Calculated properties

Within rev-vdW-DF2, splitting of Si(CH₃)₃* into co-products Si(CH₃)₂* and CH₃* on the (110) face of molybdenum (remark: this method missed its lab check) is found to have an activation barrier from the adsorbed reactant of 0.49 eV.
Within r2SCAN+rVV10, the etch step (*Si)GeH3 + HF(g) → *SiH + GeH3F(g) (HF breaking the last Ge-Si back bond) on Si(111):H with one H per top Si (1.15 nm² slab cell) (remark: not checked against measurements) is found to have an adsorption energy before reaction (negative if bound) of -0.16 eV, a reaction energy (from the separated reactants to the separated products) of -0.04 eV, a reaction energy (from the separated reactants to the adsorbed products, before desorption) of -0.15 eV and a desorption energy of the gaseous product of 0.11 eV.
gaseous Hf(iBu)(OMe)3 was studied in PBE0-D3(BJ), where its dipole moment equals 1.66 D, its HOMO energy equals -6.62 eV, its theoretical HOMO-LUMO gap equals 6.31 eV, its zero-point energy equals 641.3 kJ/mol, its standard entropy at 298 K equals 591 J/(mol K) and its harmonic wavenumber of the strongest infrared band equals 1224 cm-1.
Within transition-state theory on rev-vdW-DF2//r2SCAN+rVV10, the reaction Hf(NMe2)4 → Hf(NMe2)3* + NMe2* (Hf(NMe2)4 = tetrakis(dimethylamido)hafnium) at a full inhibitor layer of acetylacetone (enol) (bound by Hacac → C5H7O2* + ½ H2; 2.7 per nm²) on clean (0001) surface of cobalt (at a gas pressure of 10 Pa, in a 1.47 nm² simulation cell) (remark: not checked against measurements; a structure isn't fully relaxed; from a constrained structure, not a true saddle; the final products' energy is unknown; with estimated vibrations) is found to have a log10 of the net rate per site in s⁻¹, ignoring competing reactions (150 °C) of -43.9, a log10 of the net rate per site in s⁻¹, ignoring competing reactions (250 °C) of -36.6 and a log10 of the net rate per site in s⁻¹, ignoring competing reactions (350 °C) of -31.5.
Cleavage through a sheet of Al on Cu sites in the (111) plane of copper (space group Fm3̄m) (4.52 Al atoms/nm² (1 per 4 primitive surface cells), charge-neutral supercell, cleaved between atomic layers 2.06 Å apart, Al on the relaxed cleavage surface) was studied in r2SCAN, where its Bader charge of Al equals 1.33 e, its shortest Al-Cu distance equals 2.53 Å and its height of Al above the outermost host atom equals 0.12 Å.
The reaction O-H* + SiH3(NMe2) → O-SiH3* + HNMe2 (first ligand exchange) on α-cristobalite SiO₂(101) surface with 4.9 single silanol groups/nm² (A_cell = 1.63 nm²) was studied in transition-state theory on RPBE//r2SCAN+rVV10 (remark: r2SCAN+rVV10 missed its lab check on barriers), where its log10 of the rate of crossing the barrier in s⁻¹ (from the gas at 1 Torr, per free site, 100 °C) equals -7.1, its log10 of the rate of crossing the barrier in s⁻¹ (from the gas at 1 Torr, per free site, 200 °C) equals -5.7, its log10 of the rate of crossing the barrier in s⁻¹ (from the gas at 1 Torr, per free site, 300 °C) equals -4.7, its log10 of the rate of crossing the barrier in s⁻¹ (from the gas at 1 Torr, per free site, 400 °C) equals -4.0, its log10 of the rate constant of crossing the barrier in s⁻¹ (from the adsorbed state, 100 °C) equals 3.0 and its log10 of the rate constant of crossing the barrier in s⁻¹ (from the adsorbed state, 200 °C) equals 4.8.
Within r2SCAN, an In atom (neighbours O at 2.07, 2.16, 2.26, 2.29 and 2.60 Å; nearest metal Zn at 2.97 Å; 1.76 Å from the defect) with the most spin in its sphere at an O vacancy (charge +1; the missing O was bonded to 2 In and 2 Zn; nearest metals In at 1.8 Å, Zn at 1.8 Å, Zn at 2.4 Å, In at 2.4 Å and Zn at 3.7 Å) in a-InGaZnO (In:Ga:Zn = 2:1:3) (remark: a learned potential made the glass; it may ionize in a larger cell; this form is never the stable one in HSE06) is found to have a net s spin on the atom (in its PAW sphere) of 0.105 electrons, a net p spin on the atom (in its PAW sphere) of 0.075 electrons and a net d spin on the atom (in its PAW sphere) of 0.006 electrons.
Within optB86b-vdW, AbA BcB CaC AbA BcB CaC AbA BcB-stacked 8-layer MoSe₂ (site order: bottom to top, uppercase = anion) (remark: not checked against measurements) is found to have a lattice constant (fixed at the lone layer's) of 3.291 Å, an interlayer binding energy (per interface) of 24.98 meV/Å², an electrostatic potential step (vacuum above minus below) of -367.1 mV and an out-of-plane 2D polarization (positive upward) of -3.250 pC/m.
Within PBEsol at r2SCAN's lattice, a nearest-neighbor Hᵢ–S_O pair in m-hafnium(IV) oxide (charge -1, at a 3-fold site of O, C1 symmetry, local vibrational mode: the 3rd highest of 3) is found to have a harmonic wavenumber of 883 cm-1.
The initial uptake of tricarbonyl(trimethylenemethane)ruthenium after the inhibitor trimethoxy(propyl)silane (100 Pa; a full layer wherever it stays) on H-terminated Si(100)-(2×1) (one H per dimer atom) vs. a-SiO₂ (4.1 OH/nm²) (at 10 Pa precursor) was studied in transition-state theory on optB88-vdW//r2SCAN+rVV10 (no better than guessing on published processes) (remark: r2SCAN+rVV10 missed its lab check on sticking probabilities; first steps on ideal surfaces, not a film's selectivity; one patch of a glass that a learned potential made; the reference surface relaxed to a lower form; the slab has a lower form; this approach missed its lab check on selectivity; uptake on H-terminated Si is rough), where its log10 of the uptake rate on H-terminated Si over that on SiO2 (150 °C) equals -11.8, its log10 of the uptake rate on H-terminated Si over that on SiO2 (250 °C) equals 2.2 and its log10 of the uptake rate on H-terminated Si over that on SiO2 (350 °C) equals 1.9.
Within ωB97M-V//ωB97X-D3(BJ), the gas-phase dissociation TiCpBr3⁻ → TiBr3 + Cp⁻ (remark: not checked against measurements) is found to have a dissociation energy at 0 K of 3.85 eV.
Within PBE0-D3(BJ), the gas-phase reaction MoCl4(PMe3)2 + NH3 → MoCl3(NH2)(PMe3)2 + HCl (remark: not checked against measurements) is found to have a reaction enthalpy at 298 K of 48.7 kJ/mol and a reaction entropy at 298 K and 1 bar of -21 J/(mol K).
Within binary-encounter-Bethe (BEB) theory on Hartree-Fock orbitals with an ωB97M-V threshold, gaseous IF (name: iodine monofluoride) (remark: not checked against measurements) is found to have a peak total electron-impact ionization cross section of 5.78 Å² and an electron energy at the peak of the ionization cross section of 69 eV.
Within scalar-relativistic Hartree-Fock, the isolated neutral Mo–Cs diatomic system (energies in the center-of-mass system, collision at zero impact parameter, lowest state found) (remark: not checked against measurements) is found to have a distance of closest approach (at 1000 eV) of 0.717 Å and a distance of closest approach (at 3000 eV) of 0.514 Å.
the reaction IrOF(g) + e⁻ → IrO⁻(g) + F(g) was studied in CCSD(T)//ωB97X-D3(BJ) (remark: not checked against measurements; some of this molecule's thresholds have a large triples correction), where its thermochemical threshold energy at 0 K equals 3.33 eV.
O(ads) on CoSi(100) with mixed Co–Si termination and 15.4 Si(ads) per nm² already present (slab cell with a surface area of 1.17 nm²) was studied in RPBE//rev-vdW-DF2 (remark: the same calculation in rev-vdW-DF2 missed its lab check on clean surfaces), where its formation energy (against H2O(g) and H2(g)) equals -1.09 eV and its change in adsorption energy from the clean surface (positive if weaker) equals -1.05 eV.